Calculated properties

crystal	method	result
PbSnO₃/La₀.₅Y₀.₅ScO₃ heterostructure, strained to NdScO₃ (001)	a dielectric-dependent hybrid+SOC	hole barrier from PbSnO₃ into La₀.₅Y₀.₅ScO₃ 0.593 eV; calculated band gap E_g of PbSnO₃ 3.064 eV; calculated band gap E_g of La₀.₅Y₀.₅ScO₃ 6.266 eV
Al(001) on VB(111) (CrB structure)	r²SCAN+rVV10	interface separation energy 3.32 J/m²; work of adhesion W_ad (at most 2γ_metal) 2.39 J/m²; contact angle θ 0 deg; interlayer distance at the interface 1.65 angstrom